Simulation summary

* CuAu-type In$_{0.5}$Ga$_{0.5}$P, +0.5% uniaxial deformation along [001]: r2SCAN meta-GGA mean transverse strain -0.165 %
* wurtzite BP in P6$_{3}$mc, hexagonal, -1.6% uniaxial deformation along [11-20]: r2SCAN meta-GGA mean transverse strain 0.134 %